First-principles data

crystal  system  theory  mean distance from Al to 2 O neighbours (for the defect's Al, 80-site cell, one k-point) [Å]  bond length F-Al (at the defect, 80-site cell, one k-point) [Å]
cubic scandium sesquioxide  F_O-Al_Sc associate, charge -1, C1 symmetry  PBEsol at r2SCAN's lattice  1.913  1.974